Simulation summary

a free pair of neutral phosphorus and rubidium atoms (lowest electronic state found, positive if the Rb end is positive) was studied in scalar-relativistic r2SCAN, where its dipole moment μ at an interatomic distance of 1.8 Å equals 6.13 D, its dipole moment μ at an interatomic distance of 2 Å equals 6.70 D, its dipole moment μ at an interatomic distance of 2.2 Å equals 6.67 D, its dipole moment μ at an interatomic distance of 2.4 Å equals 7.72 D and its dipole moment μ at an interatomic distance of 2.6 Å equals 8.66 D.

gaseous Pt(PF3)4 (name: tetrakis(trifluorophosphine)platinum) was studied in ωB97M-V without VV10//ωB97X-D3(BJ), where its molecular dipole moment equals 0.01 D.